Task: estimate the transition-state theory on r2SCAN+rVV10 result for a lone copper adatom at an A step on Cu(111) whose edge has silicon in every second site (remark: this method missed its lab check on barriers; the added element's arrangement is assumed; the prefactor is assumed, and may be tenfold off).
Answer: rate per path of descending the step by exchange (25 °C) 2.7e+08 s⁻¹, rate per path of descending the step by exchange (100 °C) 1.6e+09 s⁻¹, rate per path of descending the step by exchange (250 °C) 1.3e+10 s⁻¹ and rate per path of descending the step by exchange (400 °C) 3.9e+10 s⁻¹